Calculated properties

Formula, Symmetry, Method, Result
Sr2Cu4AuAs3, P-4m2, r2SCAN, states at the Fermi level per eV per atom of its element (Sr 4d) 0.16; states at the Fermi level per eV per atom of its element (Cu 3d) 0.14; states at the Fermi level per eV per atom of its element (Au 5d) 0.072; states at the Fermi level per eV per atom of its element (As 4s) 0.015; states at the Fermi level per eV per atom of its element (As 4p) 0.42
Sm2Co3Ga9, Cmcm, r2SCAN, states at the Fermi level per eV per atom of its element (Sm 5d) 0.51; states at the Fermi level per eV per atom of its element (Co 3d) 0.80; states at the Fermi level per eV per atom of its element (Ga 4s) 0.022; states at the Fermi level per eV per atom of its element (Ga 4p) 0.17
Sr4MgRh3O12, Im-3m, r2SCAN, states at the Fermi level per eV per atom of its element (Sr 4d) 0.062; states at the Fermi level per eV per atom of its element (Rh 4d) 1.10; states at the Fermi level per eV per atom of its element (O 2p) 0.20
ZrTiPdAu, P4mm, r2SCAN, states at the Fermi level per eV per atom of its element (Zr 4d) 0.51; states at the Fermi level per eV per atom of its element (Ti 3d) 0.82; states at the Fermi level per eV per atom of its element (Pd 4d) 0.11; states at the Fermi level per eV per atom of its element (Au 5d) 0.056
SrLaMg2, P4/mmm, r2SCAN, states at the Fermi level per eV per atom of its element (Sr 4d) 0.65; states at the Fermi level per eV per atom of its element (La 5d) 1.26; states at the Fermi level per eV per atom of its element (La 4f) 0.11
FePd4Zn, P4/mmm, r2SCAN, states at the Fermi level per eV per atom of its element (Fe 3d) 0.63; states at the Fermi level per eV per atom of its element (Pd 4d) 0.24; states at the Fermi level per eV per atom of its element (Zn 3d) 0.008
W2Mo5Cr, P2/m, r2SCAN, states at the Fermi level per eV per atom of its element (W 5d) 0.29; states at the Fermi level per eV per atom of its element (Mo 4d) 0.35; states at the Fermi level per eV per atom of its element (Cr 3d) 0.60
Ti3MnRu2Al3, P-62m, r2SCAN, states at the Fermi level per eV per atom of its element (Ti 3d) 0.56; states at the Fermi level per eV per atom of its element (Mn 3d) 0.31; states at the Fermi level per eV per atom of its element (Ru 4d) 0.47; states at the Fermi level per eV per atom of its element (Al 3p) 0.27
NiPd12In3, P4/mmm, r2SCAN, states at the Fermi level per eV per atom of its element (Ni 3d) 1.99; states at the Fermi level per eV per atom of its element (Pd 4d) 0.72; states at the Fermi level per eV per atom of its element (In 5s) 0.14; states at the Fermi level per eV per atom of its element (In 5p) 0.13
SrIrCuAl5, Imm2, r2SCAN, states at the Fermi level per eV per atom of its element (Sr 4d) 0.25; states at the Fermi level per eV per atom of its element (Ir 5d) 0.35; states at the Fermi level per eV per atom of its element (Cu 3d) 0.051; states at the Fermi level per eV per atom of its element (Al 3p) 0.22
CaMg14Zr, P4/mmm, r2SCAN, states at the Fermi level per eV per atom of its element (Ca 3d) 0.84; states at the Fermi level per eV per atom of its element (Zr 4d) 2.24
Ir2CuZn3, Cmmm, r2SCAN, states at the Fermi level per eV per atom of its element (Ir 5d) 0.23; states at the Fermi level per eV per atom of its element (Cu 3d) 0.034; states at the Fermi level per eV per atom of its element (Zn 3d) 0.010